Calculated properties

Q: What does r²SCAN+rVV10 and r²SCAN give for triclinic Ba(PF6)2 (P1, no. 1)?
A: The frequency of the most intense IR-active phonon is 803 cm-1, the intensity of the strongest infrared line is 757 km/mol, the total integrated IR intensity is 4501 km/mol and the ωLO,max is 961 cm-1.

Q: What does r²SCAN+U and HSE06 give for rhombohedral Sr9Ni7O21 (R-3c, no. 167)?
A: The frequency of the most intense IR-active phonon is 190 cm-1, the intensity of the strongest infrared line is 3218 km/mol, the total integrated IR intensity is 20521 km/mol and the ωLO,max is 693 cm-1.

Task: estimate the r²SCAN+U and HSE06 result for tetragonal RbK2Mn2F7 (I4/mmm, no. 139).
Answer: frequency of the most intense IR-active phonon 406 cm-1, intensity of the strongest infrared line 744 km/mol, total integrated IR intensity 2419 km/mol and ωLO,max 478 cm-1

Task: estimate the r2SCAN result for tetragonal CsGa3 (I-4m2, no. 119).
Answer: frequency of the most intense IR-active phonon 139 cm-1, intensity of the strongest infrared line 72.9 km/mol, total integrated IR intensity 296 km/mol and ωLO,max 249 cm-1

Task: estimate the r2SCAN result for hexagonal Sr4Ta2O9 (P6_3/m, no. 176).
Answer: frequency of the most intense IR-active phonon 651 cm-1, intensity of the strongest infrared line 3681 km/mol, total integrated IR intensity 11179 km/mol and ωLO,max 802 cm-1

Q: What does r²SCAN+rVV10 and r²SCAN give for monoclinic In4SiS4 (Cc, no. 9)?
A: The frequency of the most intense IR-active phonon is 98 cm-1, the intensity of the strongest infrared line is 536 km/mol, the total integrated IR intensity is 4523 km/mol and the ωLO,max is 523 cm-1.

Q: What does r2SCAN give for half-Heusler ScPtSb?
A: The frequency of the most intense IR-active phonon is 228 cm-1, the intensity of the strongest infrared line is 221 km/mol, the total integrated IR intensity is 362 km/mol and the ωLO,max is 236 cm-1.

Q: What does r2SCAN give for Cu2GaAlSe4 (I-4)?
A: The frequency of the most intense IR-active phonon is 348 cm-1, the intensity of the strongest infrared line is 602 km/mol, the total integrated IR intensity is 1566 km/mol and the ωLO,max is 366 cm-1.

Q: What does r2SCAN give for monoclinic K3Co(CN)6?
A: The frequency of the most intense IR-active phonon is 2172 cm-1, the intensity of the strongest infrared line is 351 km/mol, the total integrated IR intensity is 1926 km/mol and the ωLO,max is 2178 cm-1.

Q: What does r²SCAN+U and HSE06 give for monoclinic Ga2V2O7 (C2/c, no. 15)?
A: The frequency of the most intense IR-active phonon is 603 cm-1, the intensity of the strongest infrared line is 2045 km/mol, the total integrated IR intensity is 12681 km/mol and the ωLO,max is 958 cm-1.

Task: estimate the r2SCAN result for rhombohedral KZn2(BO3)Br2 (R32, no. 155).
Answer: frequency of the most intense IR-active phonon 1262 cm-1, intensity of the strongest infrared line 2811 km/mol, total integrated IR intensity 4171 km/mol and ωLO,max 1318 cm-1

Task: estimate the r2SCAN result for monoclinic RbTaO3 (C2/m, no. 12).
Answer: frequency of the most intense IR-active phonon 251 cm-1, intensity of the strongest infrared line 723 km/mol, total integrated IR intensity 5316 km/mol and ωLO,max 881 cm-1

Task: estimate the r²SCAN+rVV10 and r²SCAN result for hexagonal W2MoSe6 (P-6m2, no. 187).
Answer: frequency of the most intense IR-active phonon 287 cm-1, intensity of the strongest infrared line 85.8 km/mol, total integrated IR intensity 149 km/mol and ωLO,max 355 cm-1

Q: What does r²SCAN+U+rVV10 and HSE06 give for CrGe2F6 (C2/c)?
A: The frequency of the most intense IR-active phonon is 364 cm-1, the intensity of the strongest infrared line is 619 km/mol, the total integrated IR intensity is 2479 km/mol and the ωLO,max is 618 cm-1.

Task: estimate the r2SCAN result for tetragonal Cu3Ga3SiSe8 (P-4, no. 81).
Answer: frequency of the most intense IR-active phonon 417 cm-1, intensity of the strongest infrared line 554 km/mol, total integrated IR intensity 2802 km/mol and ωLO,max 423 cm-1

Q: What does r2SCAN give for triclinic Bi2O2(SO3) (P1, no. 1)?
A: The frequency of the most intense IR-active phonon is 862 cm-1, the intensity of the strongest infrared line is 998 km/mol, the total integrated IR intensity is 7837 km/mol and the ωLO,max is 1063 cm-1.

Q: What does r²SCAN+rVV10 and HSE06 give for monoclinic C12H10MnN2O6 (C2/c, no. 15)?
A: The frequency of the most intense IR-active phonon is 3453 cm-1, the intensity of the strongest infrared line is 2877 km/mol, the total integrated IR intensity is 13866 km/mol and the ωLO,max is 3479 cm-1.

Task: estimate the r²SCAN and HSE06 result for Sr2Cu(PO4)2 (C2/m).
Answer: frequency of the most intense IR-active phonon 937 cm-1, intensity of the strongest infrared line 2163 km/mol, total integrated IR intensity 7258 km/mol and ωLO,max 1170 cm-1

Task: estimate the r2SCAN result for hexagonal Li2BaSiO4 (P6_3cm, no. 185).
Answer: frequency of the most intense IR-active phonon 895 cm-1, intensity of the strongest infrared line 1065 km/mol, total integrated IR intensity 4515 km/mol and ωLO,max 988 cm-1

Q: What does r²SCAN+U and HSE06 give for Cu2FeCrO4 (P-3m1)?
A: The frequency of the most intense IR-active phonon is 488 cm-1, the intensity of the strongest infrared line is 1888 km/mol, the total integrated IR intensity is 4736 km/mol and the ωLO,max is 750 cm-1.

Task: estimate the r²SCAN+rVV10 and HSE06 result for monoclinic CuAsF5 (C2/c, no. 15).
Answer: frequency of the most intense IR-active phonon 212 cm-1, intensity of the strongest infrared line 544 km/mol, total integrated IR intensity 2019 km/mol and ωLO,max 688 cm-1

Q: What does r²SCAN+rVV10 and r²SCAN give for monoclinic CsTaI6 (C2/c, no. 15)?
A: The frequency of the most intense IR-active phonon is 147 cm-1, the intensity of the strongest infrared line is 370 km/mol, the total integrated IR intensity is 1354 km/mol and the ωLO,max is 179 cm-1.

Q: What does r2SCAN give for monoclinic SrSi(PO4)2 (C2/m, no. 12)?
A: The frequency of the most intense IR-active phonon is 991 cm-1, the intensity of the strongest infrared line is 1845 km/mol, the total integrated IR intensity is 9657 km/mol and the ωLO,max is 1268 cm-1.

Q: What does r²SCAN+U and HSE06 give for cubic YVF6 (Fm-3m, no. 225)?
A: The frequency of the most intense IR-active phonon is 495 cm-1, the intensity of the strongest infrared line is 2760 km/mol, the total integrated IR intensity is 3399 km/mol and the ωLO,max is 655 cm-1.

Q: What does r²SCAN and HSE06 give for Y2Cu(SO4)2(TeO3)2 (P-1)?
A: The frequency of the most intense IR-active phonon is 1188 cm-1, the intensity of the strongest infrared line is 2336 km/mol, the total integrated IR intensity is 14964 km/mol and the ωLO,max is 1252 cm-1.

Q: What does r²SCAN and HSE06 give for Cu(PF6)F (Imma)?
A: The frequency of the most intense IR-active phonon is 732 cm-1, the intensity of the strongest infrared line is 850 km/mol, the total integrated IR intensity is 2923 km/mol and the ωLO,max is 990 cm-1.

Q: What does r2SCAN give for orthorhombic LaOS (Cmce, no. 64)?
A: The frequency of the most intense IR-active phonon is 284 cm-1, the intensity of the strongest infrared line is 632 km/mol, the total integrated IR intensity is 2038 km/mol and the ωLO,max is 508 cm-1.

Task: estimate the r2SCAN result for Bi2TiO5 (Cmc21).
Answer: frequency of the most intense IR-active phonon 664 cm-1, intensity of the strongest infrared line 1397 km/mol, total integrated IR intensity 10383 km/mol and ωLO,max 872 cm-1

Task: estimate the r²SCAN+U and HSE06 result for double perovskite Sr2NiUO6.
Answer: frequency of the most intense IR-active phonon 546 cm-1, intensity of the strongest infrared line 1483 km/mol, total integrated IR intensity 7557 km/mol and ωLO,max 692 cm-1

Task: estimate the r2SCAN result for monoclinic K2HfF6 (C2/c, no. 15).
Answer: frequency of the most intense IR-active phonon 428 cm-1, intensity of the strongest infrared line 390 km/mol, total integrated IR intensity 1930 km/mol and ωLO,max 549 cm-1

Q: What does r²SCAN+U and HSE06 give for Ni2ZrSnO6 (R3)?
A: The frequency of the most intense IR-active phonon is 391 cm-1, the intensity of the strongest infrared line is 1850 km/mol, the total integrated IR intensity is 8132 km/mol and the ωLO,max is 719 cm-1.

Task: estimate the r²SCAN+U and HSE06 result for monoclinic CaFeSbO5 (C2/c, no. 15).
Answer: frequency of the most intense IR-active phonon 694 cm-1, intensity of the strongest infrared line 1039 km/mol, total integrated IR intensity 6092 km/mol and ωLO,max 812 cm-1